Simulation summary

- PtKRbTe2 (Imm2): hybrid DFT (HSE06) calculated energy band gap 1.59 eV
- Cs2NaAlCl6 (Fm-3m): r2SCAN+rVV10 mean atomic volume 26.4 A^3/atom
- AlCuMg (Imma): DFT (r2SCAN) solar absorption efficiency of a flat surface 28 %, negative of the ratio of the real to the imaginary part of the permittivity at 250 nm 1.14, reflectance at 250 nm 62 %, daylight transmittance at a film thickness of 10 nm 13 %, reflectivity difference ΔR between polarisations at λ = 250 nm 3 points, second-highest principal plasma energy divided by the highest 0.99
- AlBe2LiS4 (I-4): DFT-LDA attenuation length at a wavelength of 30.4 nm from time-dependent DFT 354.6 nm, attenuation length at a wavelength of 58.4 nm from time-dependent DFT 20.0 nm, 30.4 nm reflectivity calculated with time-dependent DFT 0.24 %, 58.4 nm reflectivity calculated with time-dependent DFT 11.2 %, 1/e absorption depth at 30.4 nm normalised to that at 58.4 nm 17.7
- Co2ReNb3 (Fmm2): PBEsol with the coupling to phonons Sommerfeld constant γ 28.28 mJ/(mol K²)
- Bi2Co2NbSc (I-42d): r2SCAN+rVV10 density ρ 9.96 g/cm³, energy above the lowest-energy combination of other phases 37 meV atom⁻¹, crystal binding energy relative to isolated atoms 4.63 eV per atom
- MgPtSn (P-62m): DFT (r2SCAN) ⟨ε2^inter⟩ (λ = 800–2500 nm) 42.4, volume-normalized absorption cross-section of a small spherical particle in water, averaged over λ = 700–1350 nm 4.1 μm² per μm³, volume-normalized absorption cross-section of a small spherical particle in water, averaged over λ = 400–700 nm 20.6 μm² per μm³
- TiGeF6 (R-3): hybrid DFT (HSE06) calculated energy band gap 3.86 eV